DFT results

[HSE06-D3(BJ)//r2SCAN+rVV10] otherwise clean GaP(001)-2×4 with mixed dimers, reaction Cl* + H* → HCl(g) (recombinative desorption) at the two atoms of one dimer (Ga-Cl and P-H), 2.36 nm² cell (remark: its k-points omit Γ, so the gap may be too wide): calculated initial band gap Eg of the thin slab with its surface states = 1.93 eV, position of the slab's highest filled level on the vacuum scale prior to the reaction step = -5.40 eV, pre-reaction slab LUMO (vs. vacuum) = -3.47 eV, calculated HOMO–LUMO gap of the thin slab after reaction (including surface states, any gaseous by-product removed) = 1.93 eV, top of the slab's occupied states referenced to vacuum after the step once any gaseous product has left = -5.05 eV, lowest unoccupied orbital energy of the slab on the vacuum scale after the step, once any gaseous product has left = -3.12 eV
[HSE06-D3(BJ)//r2SCAN+rVV10] β-Si3N4(0001) surface with 6.0 NH2/nm² and 6.0 NH/nm², reaction Al-N-H* + SiH2I2 → Al-N-SiH2I* + HI (next cycle's ligand exchange; following N-H* + AlMe3 → N-AlMe2* + CH4 and then N-AlMe2* + NH3 → N-AlMe(NH2)* + CH4 and then N-AlMe(NH2)* + NH3 → N-Al(NH2)2* + CH4; the grafted Al is bonded to one N and two NH2 of the surface), simulation cell of area 1.50 nm²: calculated initial band gap Eg of the thin slab with its surface states = 4.17 eV, position of the slab's highest filled level on the vacuum scale prior to the reaction step = -5.02 eV, pre-reaction slab LUMO (vs. vacuum) = -0.85 eV, calculated HOMO–LUMO gap of the thin slab after reaction (including surface states, any gaseous by-product removed) = 4.47 eV, top of the slab's occupied states referenced to vacuum after the step once any gaseous product has left = -5.65 eV, lowest unoccupied orbital energy of the slab on the vacuum scale after the step, once any gaseous product has left = -1.18 eV